First-principles data

compound, symmetry, functional, mean Fermi velocity [10⁵ m/s], Drude plasma energy (mean over directions) [eV], Drude plasma energy (in the basal plane) [eV], Drude plasma energy (along c) [eV], "resistivity times mean free path, ρλ (mean over directions) [10⁻¹⁶ Ω m²]", "resistivity times mean free path, ρλ (in the basal plane) [10⁻¹⁶ Ω m²]"
Ti2CS, R3m, r²SCAN, 3.212, 1.531, 1.677, 1.189, 71.17, 58.61